Simulation summary

Task: estimate the r2SCAN result for AgCoSe<sub>2</sub> (#11).
Answer: ω<sub>p</sub> 0.25 eV, root-mean-square Fermi velocity 1.57 ×10⁵ m/s, min. plasma freq. 0.23 eV and highest plasma frequency ω<sub>p</sub> in any direction 0.26 eV

Task: estimate the r2SCAN result for HfNiCu (I4mm).
Answer: ω<sub>p</sub> 4.44 eV, root-mean-square Fermi velocity 5.45 ×10⁵ m/s, ρ<sub>0λ</sub> product 14.2 ×10⁻¹⁶ Ω m², min. plasma freq. 3.89 eV, highest plasma frequency ω<sub>p</sub> in any direction 4.69 eV and ρλ along the most favorable axis 12.9 ×10⁻¹⁶ Ω m²

Q: What does r2SCAN give for Ti<sub>2</sub>Pd<sub>2</sub>Au (#63)?
A: The ω<sub>p</sub> is 2.92 eV, the root-mean-square Fermi velocity is 2.75 ×10⁵ m/s, the ρ<sub>0λ</sub> product is 17.8 ×10⁻¹⁶ Ω m², the min. plasma freq. is 2.73 eV, the highest plasma frequency ω<sub>p</sub> in any direction is 3.10 eV and the ρλ along the most favorable axis is 16.6 ×10⁻¹⁶ Ω m².

Q: What does r2SCAN give for W<sub>6</sub>Mo<sub>2</sub>Cr (#69)?
A: The ω<sub>p</sub> is 6.86 eV, the root-mean-square Fermi velocity is 7.92 ×10⁵ m/s, the ρ<sub>0λ</sub> product is 8.78 ×10⁻¹⁶ Ω m², the min. plasma freq. is 6.49 eV, the highest plasma frequency ω<sub>p</sub> in any direction is 7.14 eV and the ρλ along the most favorable axis is 7.80 ×10⁻¹⁶ Ω m².

Q: What does r2SCAN give for La2Cu7Ga3 (P2/m)?
A: The ω<sub>p</sub> is 4.58 eV, the root-mean-square Fermi velocity is 5.58 ×10⁵ m/s, the ρ<sub>0λ</sub> product is 13.8 ×10⁻¹⁶ Ω m², the min. plasma freq. is 4.12 eV, the highest plasma frequency ω<sub>p</sub> in any direction is 4.80 eV and the ρλ along the most favorable axis is 12.7 ×10⁻¹⁶ Ω m².

Task: estimate the r2SCAN result for Mg<sub>2</sub>MnB<sub>6</sub> (#55).
Answer: ω<sub>p</sub> 2.89 eV, root-mean-square Fermi velocity 5.49 ×10⁵ m/s, ρ<sub>0λ</sub> product 32.9 ×10⁻¹⁶ Ω m², min. plasma freq. 0.58 eV, highest plasma frequency ω<sub>p</sub> in any direction 4.88 eV and ρλ along the most favorable axis 11.7 ×10⁻¹⁶ Ω m²

Q: What does r2SCAN give for CaAg<sub>4</sub>In<sub>4</sub> (#87)?
A: The ω<sub>p</sub> is 5.15 eV, the root-mean-square Fermi velocity is 8.68 ×10⁵ m/s, the ρ<sub>0λ</sub> product is 16.8 ×10⁻¹⁶ Ω m², the min. plasma freq. is 4.56 eV, the highest plasma frequency ω<sub>p</sub> in any direction is 6.17 eV and the ρλ along the most favorable axis is 11.8 ×10⁻¹⁶ Ω m².

Q: What does r2SCAN give for B11 ZrAg (P4/nmm)?
A: The ω<sub>p</sub> is 4.19 eV, the root-mean-square Fermi velocity is 6.58 ×10⁵ m/s, the ρ<sub>0λ</sub> product is 20.0 ×10⁻¹⁶ Ω m², the min. plasma freq. is 3.62 eV, the highest plasma frequency ω<sub>p</sub> in any direction is 4.44 eV and the ρλ along the most favorable axis is 17.9 ×10⁻¹⁶ Ω m².

Q: What does r2SCAN give for LaIrC (#131)?
A: The ω<sub>p</sub> is 5.02 eV, the root-mean-square Fermi velocity is 7.20 ×10⁵ m/s, the ρ<sub>0λ</sub> product is 14.4 ×10⁻¹⁶ Ω m², the min. plasma freq. is 2.97 eV, the highest plasma frequency ω<sub>p</sub> in any direction is 5.78 eV and the ρλ along the most favorable axis is 11.1 ×10⁻¹⁶ Ω m².

Task: estimate the r2SCAN result for Pd2SbO6 (P42/mnm).
Answer: ω<sub>p</sub> 2.21 eV, root-mean-square Fermi velocity 3.23 ×10⁵ m/s, ρ<sub>0λ</sub> product 33.6 ×10⁻¹⁶ Ω m², min. plasma freq. 1.74 eV, highest plasma frequency ω<sub>p</sub> in any direction 2.41 eV and ρλ along the most favorable axis 28.6 ×10⁻¹⁶ Ω m²

Task: estimate the r2SCAN result for CaUP<sub>2</sub> (#166).
Answer: ω<sub>p</sub> 1.77 eV, root-mean-square Fermi velocity 2.19 ×10⁵ m/s, ρ<sub>0λ</sub> product 41.5 ×10⁻¹⁶ Ω m², min. plasma freq. 1.26 eV, highest plasma frequency ω<sub>p</sub> in any direction 1.97 eV and ρλ along the most favorable axis 34.0 ×10⁻¹⁶ Ω m²

Task: estimate the r2SCAN result for rock-salt yttrium phosphide.
Answer: ω<sub>p</sub> 1.69 eV, root-mean-square Fermi velocity 5.79 ×10⁵ m/s and ρ<sub>0λ</sub> product 103 ×10⁻¹⁶ Ω m²

Task: estimate the r2SCAN result for Mn<sub>2</sub>CuZn<sub>9</sub> (#2).
Answer: ω<sub>p</sub> 3.94 eV, root-mean-square Fermi velocity 4.76 ×10⁵ m/s, ρ<sub>0λ</sub> product 16.3 ×10⁻¹⁶ Ω m², min. plasma freq. 3.49 eV, highest plasma frequency ω<sub>p</sub> in any direction 4.51 eV and ρλ along the most favorable axis 13.0 ×10⁻¹⁶ Ω m²

Task: estimate the r2SCAN result for RuCu<sub>3</sub>Zn<sub>4</sub> (#123).
Answer: ω<sub>p</sub> 4.77 eV, root-mean-square Fermi velocity 5.51 ×10⁵ m/s, ρ<sub>0λ</sub> product 13.2 ×10⁻¹⁶ Ω m², min. plasma freq. 4.56 eV, highest plasma frequency ω<sub>p</sub> in any direction 4.87 eV and ρλ along the most favorable axis 13.0 ×10⁻¹⁶ Ω m²

Task: estimate the r2SCAN result for Mg<sub>2</sub>Zr<sub>2</sub>Zn (#139).
Answer: ω<sub>p</sub> 3.48 eV, root-mean-square Fermi velocity 3.99 ×10⁵ m/s, ρ<sub>0λ</sub> product 17.8 ×10⁻¹⁶ Ω m², min. plasma freq. 1.70 eV, highest plasma frequency ω<sub>p</sub> in any direction 4.09 eV and ρλ along the most favorable axis 12.8 ×10⁻¹⁶ Ω m²

Q: What does r2SCAN give for NbZn2Ga (P4/mmm)?
A: The ω<sub>p</sub> is 4.98 eV, the root-mean-square Fermi velocity is 8.42 ×10⁵ m/s, the ρ<sub>0λ</sub> product is 17.7 ×10⁻¹⁶ Ω m², the min. plasma freq. is 4.84 eV, the highest plasma frequency ω<sub>p</sub> in any direction is 5.06 eV and the ρλ along the most favorable axis is 17.3 ×10⁻¹⁶ Ω m².